DFT results

- Ti2ZrHf3N6 (P-6m2, no. 187): LDA (remark: doubtful: it includes the strain energy of another functional's geometry) formation energy -2.31 eV per atom
- SnSr (Cmcm, no. 63): r²SCAN+D3(BJ) density of states within about 0.2 eV of the Fermi level 0.401 states/eV per atom, mean Fermi velocity 4.073 10⁵ m/s
- TlSbTeO6 (P312), -1% biaxial strain in the (0001) plane: MACE-MPA-0 (machine-learned potential) energy relative to the unstrained cell 2.428 meV/atom, mean in-plane stress, positive in tension -2.270 GPa
- Sc2S2Se (Immm, no. 71): PBEsol (remark: without LO-TO splitting) highest zone-center phonon frequency 327 cm⁻¹